rock-salt CdS (Fm-3m) by PBEsol (remark: doubtful: the gap is so narrow that the bands may be crossed or inverted) -> calculated band gap 0.10 eV [experiment: CdS (phase not stated): band gap 2.42 eV (direct, bulk)]
Pb₂H₂Cl₄ (P2₁/c) by LDA -> calculated band gap 0.68 eV